Q: What does HISS give for a near-interface V_O–H complex for SiO2 on Si0.75Ge0.25(001) pseudomorphically strained to Si (0.3 Å deep in Si0.75Ge0.25, measured from interface 1) (remark: one site in one model; not checked against measurements)?
A: The binding energy E_b referenced to an isolated H atom, positive for a bound state, with the defect charge unchanged at 0 is 1.79 eV, the binding energy relative to an isolated H atom (positive if bound) with the Fermi level at the valence band maximum of Si0.75Ge0.25 is 2.47 eV, the BE w.r.t. free H atom (positive = bound, midgap E_F in Si0.75Ge0.25) is 1.88 eV and the E_b vs. free H atom (E_F = E_c of Si0.75Ge0.25, > 0 if bound) is 1.94 eV.

Task: estimate the HSE06 hybrid DFT result for C_O-H complex near the a-HfO2/a-InGaZn4O7 interface (in the amorphous InGaZn4O7, 3.7 Å away from interface 1) (remark: one site in one model; includes a wider rearrangement of the stack; an unsure charge correction; not checked against measurements).
Answer: binding energy E_b referenced to an isolated H atom, positive for a bound state, with the defect charge unchanged at +4 0.74 eV

Q: What does HISS give for an O vacancy with added H near the interface of SiO2 on Si(001) (0.3 Å into the Si from interface 1) (remark: one site in one model; not checked against measurements)?
A: The binding energy E_b referenced to an isolated H atom, positive for a bound state, with the defect charge unchanged at +1 is 4.85 eV, the H detachment energy to a free atom (electron chemical potential at the Si valence band top, positive if bound) is 2.10 eV, the binding energy relative to an isolated H atom with the Fermi level at Si midgap (positive = bound) is 1.40 eV and the binding energy relative to an isolated H atom with the Fermi level at the Si conduction band minimum (positive = bound) is 1.28 eV.

Task: estimate the HSE06 hybrid DFT result for Cu_In-H complex near the a-HfO2/a-In2O3 interface (in the amorphous In2O3, 3.2 Å away from interface 1) (remark: one site in one model; includes a wider rearrangement of the stack; its depth differs with its charge; not checked against measurements).
Answer: binding energy E_b referenced to an isolated H atom, positive for a bound state, with the defect charge unchanged at +3 4.92 eV, binding energy E_b referenced to an isolated H atom, positive for a bound state, with the defect charge unchanged at +2 4.28 eV, binding energy E_b referenced to an isolated H atom, positive for a bound state, with the defect charge unchanged at +1 4.55 eV, binding energy E_b referenced to an isolated H atom, positive for a bound state, with the defect charge unchanged at 0 4.83 eV, hydrogen binding energy (positive when bound, relative to the free atom) for a midgap Fermi level in amorphous In2O3 4.80 eV and H binding energy with E_F at the conduction band edge of a-In2O3 (free-atom reference, positive = bound) 4.21 eV